Calculated properties

Crystal & System & Theory & Remark & Result \\
\hline
a-HfO₂, surface OH number density = 6.7 per nm² & etch step HBr(g) → Br (held as an anion, near the surface but with no covalent bond to it) + H (on 1 O) (HBr splitting its H-Br bond, starting over Hf and O), 1.19 nm² cell & r2SCAN+rVV10 & not checked against measurements; one patch of a glass that a learned potential made & adsorption energy before reaction (negative if bound) -0.42 eV; reaction energy (from the separated reactants to the product) -1.29 eV \\
GaN(0001̄):H & reaction GaH(g) + H* → GaH2* (insertion in a surface bond) at a surface N atom, H on three top atoms in four, 1.05 nm² cell & rev-vdW-DF2//r2SCAN+rVV10 & not checked against measurements & adsorption energy before reaction (negative if bound) -1.33 eV; reaction energy (from the separated reactants to the product) -1.36 eV \\
amorphous InGaZnO4 with 6.9 OH per nm² & etch step *Ga + *OH + HBr(g) → *Ga-Br + H2O(g) (HBr turning OH into H2O, with its Br going to Ga), 1.16 nm² cell & r2SCAN+rVV10 & not checked against measurements; one patch of a glass that a learned potential made; the surface is metastable, as it has a lower form & adsorption energy before reaction (negative if bound) -0.47 eV; reaction energy (from the separated reactants to the separated products) -0.91 eV; reaction energy (from the separated reactants to the adsorbed products, before desorption) -1.62 eV; desorption energy of the gaseous product 0.71 eV \\
slab of Ge(111) whose top-layer atoms are each capped with one H & etch step (*Ge)3GeH + NH3(g) → (*Ge)2GeH(NH2) + *GeH (NH3 breaking the Ge-Ge back bond), 1.25 nm² cell & r2SCAN+rVV10 & not checked against measurements & adsorption energy before reaction (negative if bound) -0.14 eV; reaction energy (from the separated reactants to the product) 1.20 eV \\
amorphous SiO2 with 4.1 OH per nm² & etch step (*O)2Si(OH)2 + H3PO4(g) → (*O)Si(OH)2(OPO(OH)2) + *OH (H3PO4 breaking the Si-O back bond; once the site has reacted with 1 H2O), at the Si that starts bonded to O at 1.61, O at 1.63, O at 1.63 and O at 1.63 Å, whose 1.63 Å bond breaks, 1.45 nm² cell & HSE06-D3(BJ)//r2SCAN+rVV10 with a CCSD(T) cluster correction & not checked against measurements; one patch of a glass that a learned potential made; one site of one small amorphous model; the surface is metastable, as it has a lower form & adsorption energy before reaction (negative if bound) -1.42 eV; reaction energy (from the separated reactants to the product) -0.92 eV \\
H:Si(001)-2×1 & reaction SiH3CH3(g) + H* → SiH2CH3* + H2(g) (exchange with a surface group; the two bonds swap partners) at a surface Si atom, 2.36 nm² cell & r2SCAN+rVV10 & not checked against measurements & adsorption energy before reaction (negative if bound) -0.23 eV; reaction energy (from the separated reactants to the separated products) -0.20 eV; reaction energy (from the separated reactants to the adsorbed products, before desorption) -0.24 eV; desorption energy of the gaseous product 0.04 eV \\
a-Si₃N₄ with 4.3 NH₂/nm² and 4.3 NH/nm² & etch step (*N)2SiF2 + HF(g) → (*N)SiF3 + *NH (HF breaking the Si-N back bond, with a neighbouring group of the surface as the proton's relay; once the site has reacted with 1 HF; the site also has a dative bond to *NH), at the Si that starts bonded to F at 1.64, F at 1.68, N at 1.86, N at 1.96 and N at 1.97 Å, whose 1.86 Å bond breaks, 1.16 nm² cell & HSE06-D3(BJ)//r2SCAN+rVV10 & not checked against measurements; one patch of a glass that a learned potential made; one site of one small amorphous model; the surface is metastable, as it has a lower form & adsorption energy before reaction (negative if bound) -0.85 eV; reaction energy (from the separated reactants to the product, at the best site found) -4.03 eV \\
otherwise H-covered 4H-SiC(000-1) with bilayer steps & reaction SiH2Cl2(g) → SiH2Cl* + Cl* (dissociative adsorption; SiH2Cl goes to the C atom and Cl to the Si atom) at an atom of a step's edge and a top atom bonded to it (bare Si and bare C), 2.62 nm² cell & r2SCAN+rVV10 & not checked against measurements & adsorption energy before reaction (negative if bound) -0.49 eV; reaction energy (from the separated reactants to the product) -3.37 eV \\
fluorinated (0001)-oriented alpha-phase Al₂O₃, fluorine areal density 10.2×10¹⁴ cm⁻² & ligand transfer F* + Si(CH3)4 → CH3* + SiF(CH3)3, which hands CH3 to a top Al atom (originally bonded to 2 O and 2 F), 1.37 nm² cell & ωB97M-V//r2SCAN+rVV10 & not checked against measurements; the starting site has a lower form & adsorption energy before reaction (negative if bound) -0.36 eV; reaction energy (from the separated reactants to the separated products) 0.00 eV; reaction energy (from the separated reactants to the adsorbed products, before desorption) -0.84 eV; desorption energy of the gaseous product 0.84 eV \\
adsorbate-free Si(001)-2×1 with one As atom on the nearest crystallographically similar top site not bonded to the site & reaction Si2H6(g) → Si2H5* + H* (dissociative adsorption) at the two atoms of one dimer (bare Si and bare Si), 2.36 nm² cell & rev-vdW-DF2//r2SCAN+rVV10 & not checked against measurements & adsorption energy before reaction (negative if bound) -0.58 eV; reaction energy (from the separated reactants to the product) -2.38 eV \\
Si0.5Ge0.5(100)-(2×1), with one H on each dimer atom & etch step (*Ge)2(*GeH)Si(OH) + H2O(g) → (*Ge)2Si(OH)2 + *GeH2 (H2O breaking the Si-Ge dimer bond), at the Si that starts bonded to O at 1.66, Ge at 2.39, Ge at 2.39 and Ge at 2.46 Å, whose 2.46 Å bond breaks, 1.22 nm² cell & r2SCAN+rVV10 & not checked against measurements; one random arrangement of the alloy & adsorption energy before reaction (negative if bound) -0.48 eV; reaction energy (from the separated reactants to the product) -1.00 eV; reaction energy (from the separated reactants to the product, at the best site found) -1.06 eV \\
bare Mo(110) & reaction aniline → NHPh* + H* (dissociative adsorption), 1.12 nm² cell & RPBE//r2SCAN+rVV10 & not checked against measurements & adsorption energy before reaction (negative if bound) -1.28 eV; reaction energy (from the separated reactants to the product) -1.29 eV; reaction energy (from the separated reactants to the product, at the best site found) -1.67 eV \\